a C vacancy near the interface of SiO2 on the polar faces of 4H-SiC (model 3), 3.8 Å into the 4H-SiC from interface 1, the Si face, (0001), of 4H-SiC against SiO2, at a site bonded to 4 Si, Fermi level at the VBM of 4H-SiC, against graphite by r2SCAN (remark: one site in one model; not checked against measurements) → E^f (q = +2) 2.54 eV, E^f (q = +1) 3.40 eV, E^f (q = 0) 4.54 eV, E^f (q = -1) 6.74 eV, E^f (q = -2) 9.08 eV
an Al vacancy near the interface of Si3N4 on the polar faces of Al0.25Ga0.75N, 5.8 Å into the Al0.25Ga0.75N from interface 1, the metal face, (0001), of Al0.25Ga0.75N against Si3N4, at a site bonded to 4 N, Fermi level at the VBM of Al0.25Ga0.75N, against fcc Al by HSE06 (remark: one site in one model; not converged with the cell's size; a hybrid's energy for a metal is a doubtful reference; not checked against measurements) → E^f (q = -3) 15.11 eV
Co(0001)-adsorbed Si(CH3)2(N(C(CH3)(NCH3))(CH3)) by RPBE//rev-vdW-DF2 (remark: the same calculation in rev-vdW-DF2 missed its lab check) → reaction energy of formation from gaseous CH4, NH3, SiH4 and H2 6.01 eV
O_i in the interfacial region of SiO2 on Si(111), 0.5 Å into the Si from interface 2, bonded to 2 Si at charge 0, bonded to 2 Si at charge -2, Fermi level at the VBM of Si, against O2 molecules by HISS (remark: one site in one model; not checked against measurements) → E^f (q = 0) -3.45 eV
H interstitial near the interface of pseudomorphic Al0.25Ga0.75As with GaAs(001), 5.7 Å into the GaAs from interface 1, bonded to 1 As + 1 Ga at charge +1, bonded to 1 Ga at charge -1, Fermi level at the VBM of GaAs, against H2 molecules by HSE06 (remark: one site in one model; not checked against measurements) → E^f (q = +1) 0.82 eV, E^f (q = 0) 2.05 eV
H_i in the interfacial region of Al2O3 on Ge(001), 0.2 Å into the Ge from interface 1, the upper (001) face of Ge against Al2O3, bonded to 1 O at charge +1, bonded to 1 Ge at charge -1, Fermi level at the VBM of Ge, against H2 molecules by HSE06 (remark: one site in one model; its depth differs with its charge; not checked against measurements) → E^f (q = +1) -0.93 eV
missing In atom near the interface of Al2O3 on In0.5Ga0.5As(001) terminated by cations, 6.4 Å into the In0.5Ga0.5As from interface 2, the lower cation-terminated (001) face of In0.5Ga0.5As against Al2O3, at a site bonded to 4 As, Fermi level at the VBM of In0.5Ga0.5As, against tetragonal In by r2SCAN (remark: one site in one model; not checked against measurements) → E^f (q = -1) 3.56 eV, E^f (q = -2) 3.71 eV, E^f (q = -3) 4.24 eV
interstitial-type O defect near the boundary of non-crystalline HfO2 on non-crystalline In3GaZn2O8, 0.5 Å into the amorphous In3GaZn2O8 from interface 2, bonded to 1 Hf + 1 O + 2 Zn at charge 0, bonded to 2 Hf + 1 Zn at charge -2, Fermi level at the VBM of amorphous In3GaZn2O8, against O2 molecules by HSE06 (remark: one site in one model; not checked against measurements) → E^f (q = 0) 0.87 eV